Simulation summary

aqueous oxidation of the Si-H bond of Si(BH3⁻)(SiH3)(OH)-H (a cluster model of silicon with boron) by peracetic acid, etchant conc. 1 M, single-step oxidation, 3 added explicit H₂O by r2SCAN-D4/SMD//B3LYP-D4 (remark: this method missed its lab check; the change with temperature is unreliable; B3LYP-D4 and ωB97M-V disagree, so the saddle may be misplaced) -> log10 of the Eyring rate constant per bond (s⁻¹) at 80 °C and 1 M etchant 4.6
the aqueous cleavage of the Si-Ge bond of Si(OSiH3)3-GeH3 (a cluster model of SiGe under its native oxide) by HF, 3 further explicit waters, etchant at 1 mol/L, associative path by PBE0-D3(BJ)/SMD//B3LYP-D4 (remark: this method missed its lab check; the change with temperature is unreliable; ωB97M-V's barriers for Ge and SiGe are far above those from measured etch rates) -> log10 of the Eyring rate constant per bond (s⁻¹) at 80 °C and 1 M etchant -1.0
oxidation of the Ge–Si bond in the SiGe cluster model Ge(OH)2F-SiH3 by HO2⁻ in water, reactants plus 3 explicit H2O, etchant conc. 1 M, multistep oxidative route by LC-ωPBE-D3(BJ)/SMD//B3LYP-D4 (remark: this method missed its lab check; the change with temperature is unreliable; ωB97M-V's barriers for Ge and SiGe are far above those from measured etch rates) -> log10 of the Eyring rate constant per bond (s⁻¹) at 80 °C and 1 M etchant -1.6
aqueous-phase scission of the germanium–tin bond in GeH2(OH)-SnH3 (a molecular model for GeSn) by the F⁻ ion, reactants plus 3 explicit H2O, etchant conc. 1 M, direct non-adduct route by r2SCAN-D4/SMD//B3LYP-D4 (remark: this method missed its lab check; the change with temperature is unreliable) -> log10 of the Eyring rate constant per bond (s⁻¹) at 80 °C and 1 M etchant -5.3
the aqueous cleavage of the Sc-O bond of ScF2(H2O)-OSc(OH)2(H2O) (a cluster model of Sc2O3) by HF, 3 further explicit waters, etchant at 1 mol/L, a path on which the metal first binds the new group by PBE0-D3(BJ)/SMD//B3LYP-D4 (remark: this method missed its lab check; the change with temperature is unreliable; rough, as its top isn't a saddle; the metal has fewer neighbors than in many solids, so may react far more easily than its film; the metal may hold too few waters; ωB97M-V's barriers on metals are below measured ones; forms with a further bridge, which can be much lower, were left out) -> log10 of the Eyring rate constant per bond (s⁻¹) at 80 °C and 1 M etchant 6.6
Si–Br bond-breaking reaction in the aqueous acid hydrolysis of SiH3-Br by H3O⁺, with 3 extra explicit water molecules and 1 M etchant, via an associative route by PBE0-D3(BJ)/SMD//B3LYP-D4 (remark: this method missed its lab check; the change with temperature is unreliable; rough, as its top isn't a saddle; probably too high, as the hydronium must stay beside the bond) -> log10 of the Eyring rate constant per bond (s⁻¹) at 80 °C and 1 M etchant 3.8, log10 of the Eyring rate constant per bond (s⁻¹) at 160 °C and 1 M etchant 3.9
the aqueous cleavage of the Si-O bond of Si(CH3)2(OH)-OSi(OH)3 (a cluster model of a low-k organosilicate) by HF with H3O⁺, 3 further explicit waters, etchant at 1 mol/L, its parts already together, direct path with no adduct by ωB97M-V/C-PCM//B3LYP-D4 (remark: this method missed its lab check; the change with temperature is unreliable; a lower path may exist) -> base-10 logarithm of the per-bond Eyring rate in s⁻¹ at 80 °C and a pre-associated etchant concentration of 1 mol L⁻¹ -1.4
aqueous-phase reaction of two molecules of HF with the low-k SiCOH model cluster Si(CH3)(OH)2–OSiH3 that breaks the Si–O bond, reactants plus 3 explicit H2O, preformed etchant complex conc. 1 M, associative mechanism by LC-ωPBE-D3(BJ)/SMD//B3LYP-D4 (remark: this method missed its lab check; the change with temperature is unreliable) -> base-10 logarithm of the per-bond Eyring rate in s⁻¹ at 80 °C and a pre-associated etchant concentration of 1 mol L⁻¹ 0.9
aqueous oxidation of the Si-Si bond of Si(SiH3)F2-SiH3 (a cluster model of silicon) by H2O2 with F⁻, nonconcerted oxidation, 3 additional explicit H₂O, 1 M preformed etchant complex by DLPNO-CCSD(T)/CBS//B3LYP-D4 plus ωB97M-V/SMD solvation (remark: this method missed its lab check; the change with temperature is unreliable) -> base-10 logarithm of the per-bond Eyring rate in s⁻¹ at 80 °C and a pre-associated etchant concentration of 1 mol L⁻¹ 6.3
OH⁻-mediated Ge–Si bond scission in the SiGe model cluster GeH3-SiH3 in water, reactants plus 3 explicit H2O, etchant conc. 1 M, direct non-adduct route by LC-ωPBE-D3(BJ)/SMD//B3LYP-D4 (remark: this method missed its lab check; the change with temperature is unreliable; ωB97M-V's barriers for Ge and SiGe are far above those from measured etch rates) -> log10 of the Eyring rate constant per bond (s⁻¹) at 80 °C and 1 M etchant -7.3
reaction of aqueous HF2⁻ with Si(OSiH3)(SiH3)2-H (a cluster model of the native oxide on silicon) that breaks the Si-H bond, with 3 extra explicit water molecules and 1 M etchant, via an associative route by r2SCAN-D4/SMD//B3LYP-D4 (remark: this method missed its lab check; the change with temperature is unreliable; rough, as its top isn't a saddle) -> log10 of the Eyring rate constant per bond (s⁻¹) at 80 °C and 1 M etchant -1.4
the aqueous cleavage of the Si-Ge bond of SiH2(GeH3)-GeH3 (a cluster model of SiGe) by water (helped by F⁻), 3 further explicit waters, etchant at 1 mol/L, direct path with no adduct by r2SCAN-D4/SMD//B3LYP-D4 (remark: this method missed its lab check; the change with temperature is unreliable; ωB97M-V's barriers for Ge and SiGe are far above those from measured etch rates) -> log10 of the Eyring rate constant per bond (s⁻¹) at 80 °C and 1 M etchant -2.1
B–O bond breaking by OH⁻(aq) in the B(OH)F-OSi(OH)3 cluster model of borosilicate glass, with 3 extra explicit water molecules and 1 M etchant, via an associative route by PBE0-D3(BJ)/SMD//B3LYP-D4 (remark: this method missed its lab check; the change with temperature is unreliable) -> log10 of the Eyring rate constant per bond (s⁻¹) at 80 °C and 1 M etchant 3.3
aqueous oxidation of the Si-C bond of Si(OH)3-CH3 (a cluster model of a low-k organosilicate) by HO2⁻, reactants plus 3 explicit H2O, etchant conc. 1 M, multistep oxidative route by LC-ωPBE-D3(BJ)/SMD//B3LYP-D4 (remark: this method missed its lab check; the change with temperature is unreliable) -> log10 of the Eyring rate constant per bond (s⁻¹) at 80 °C and 1 M etchant -10.7
HBr-induced splitting of GaCl2(H2O)-AsH2 (GaAs model cluster) at its Ga–As bond under aqueous conditions, 1 M pre-complexed etchant, +3 explicit H2O, new metal-ligand bond forms first by PBE0-D3(BJ)/SMD//B3LYP-D4 (remark: this method missed its lab check; the change with temperature is unreliable; the metal has fewer neighbors than in many solids, so may react far more easily than its film; the metal may hold too few waters; ωB97M-V's barriers on metals are below measured ones) -> base-10 logarithm of the per-bond Eyring rate in s⁻¹ at 80 °C and a pre-associated etchant concentration of 1 mol L⁻¹ 6.5
aqueous oxidation of the Si-Si bond of SiF-Si under the dimer of a nine-atom cage cut from Si(100) and capped with H (a cluster model of silicon) by peracetic acid, reactants plus 3 explicit H2O, etchant conc. 1 M, multistep oxidative route by r2SCAN-D4/SMD//B3LYP-D4 (remark: this method missed its lab check; the change with temperature is unreliable) -> log10 of the Eyring rate constant per bond (s⁻¹) at 80 °C and 1 M etchant 2.5
the aqueous cleavage of the Hf-O bond of Hf(OH)3-OTi(OH)3 (a cluster model of doped or mixed HfO2) by F⁻, 3 further explicit waters, etchant at 1 mol/L, a path on which the metal first binds the new group by ωB97M-V/C-PCM//B3LYP-D4 (remark: this method missed its lab check; the change with temperature is unreliable; the metal has fewer neighbors than in many solids, so may react far more easily than its film; the metal may hold too few waters; ωB97M-V's barriers on metals are below measured ones; forms with a further bridge, which can be much lower, were left out) -> log10 of the Eyring rate constant per bond (s⁻¹) at 80 °C and 1 M etchant 1.8
hydrolytic cleavage of the indium–oxygen bond of the In2O3 model compound In(OH)2(H2O)-OIn(OH)2(H2O) by H2O in an aqueous medium, hydrolysis in pure water, 3 additional explicit water molecules by r2SCAN-D4/SMD//B3LYP-D4 (remark: this method missed its lab check; the change with temperature is unreliable; the metal has fewer neighbors than in many solids, so may react far more easily than its film; the metal may hold too few waters; ωB97M-V's barriers on metals are below measured ones; forms with a further bridge, which can be much lower, were left out) -> base-10 logarithm of the per-bond Eyring rate (s⁻¹) in neat water at 80 °C 7.1, base-10 logarithm of the per-bond Eyring rate (s⁻¹) in neat water at 160 °C 8.1
aqueous cleavage of the Sb-O bond of Sb(OH)2-OSb(OH)2 (a cluster model of the native oxide of a III-V compound of Sb) by OH⁻, with 3 extra explicit water molecules and 1 M etchant, via an associative route by ωB97M-V/C-PCM//B3LYP-D4 (remark: this method missed its lab check; the change with temperature is unreliable) -> log10 of the Eyring rate constant per bond (s⁻¹) at 80 °C and 1 M etchant 8.5
aqueous oxidation of the Si-Si bond of Si(OH)-Si across the dimer of a nine-atom cage cut from Si(100) and capped with H (a cluster model of silicon) by H2O2, reactants plus 3 explicit H2O, etchant conc. 1 M, multistep oxidative route by PBE0-D3(BJ)/SMD//B3LYP-D4 (remark: this method missed its lab check; the change with temperature is unreliable) -> log10 of the Eyring rate constant per bond (s⁻¹) at 80 °C and 1 M etchant -0.5
Si-N hydrolysis in SiF3-NHSiH3 (SiN cluster model, aqueous, F⁻-assisted), with 3 extra explicit water molecules and 1 M etchant, via an associative route by DLPNO-CCSD(T)/CBS//B3LYP-D4 plus ωB97M-V/SMD solvation (remark: this method missed its lab check; the change with temperature is unreliable; another path, with a much lower barrier, may be taken instead; ωB97M-V's Si-N barriers are far below those from measured etch rates) -> log10 of the Eyring rate constant per bond (s⁻¹) at 80 °C and 1 M etchant 1.7
Al–O scission reaction between HCl and a water-solvated aluminum silicate cluster (Al(OH)2(H2O)-OSi(OH)3), 1 M pre-complexed etchant, +3 explicit H2O, new metal-ligand bond forms first by PBE0-D3(BJ)/SMD//B3LYP-D4 (remark: this method missed its lab check; the change with temperature is unreliable; the metal has fewer neighbors than in many solids, so may react far more easily than its film; the metal may hold too few waters; ωB97M-V's barriers on metals are below measured ones; forms with a further bridge, which can be much lower, were left out) -> base-10 logarithm of the per-bond Eyring rate in s⁻¹ at 80 °C and a pre-associated etchant concentration of 1 mol L⁻¹ 5.1
cleavage by aqueous HF of the Si-O bond of the SiF2-O unit in cyclic SiF2O(SiH2O)2 (a model cluster for strained SiO2), with 3 extra explicit water molecules and 1 M etchant, via an associative route by ωB97M-V/C-PCM//B3LYP-D4 (remark: this method missed its lab check; the change with temperature is unreliable) -> log10 of the Eyring rate constant per bond (s⁻¹) at 80 °C and 1 M etchant 4.0
attack by the O atom of aqueous NH2OH on SiO2 (modeled by the Si(OH)2F-OSi(OH)3 cluster) with rupture of the Si–O bond, with 3 extra explicit water molecules and 1 M etchant, via an associative route by PBE0-D3(BJ)/SMD//B3LYP-D4 (remark: this method missed its lab check; the change with temperature is unreliable) -> log10 of the Eyring rate constant per bond (s⁻¹) at 80 °C and 1 M etchant 0.3